First-principles data

Compound & Symmetry & Functional & Volume [Å3/atom] \\
\hline
lithium molybdenum selenide & Pmna, no. 53 & r2SCAN & 22.1 \\
Pb2PtI6 & C2/m & r2SCAN+rVV10 & 37.5 \\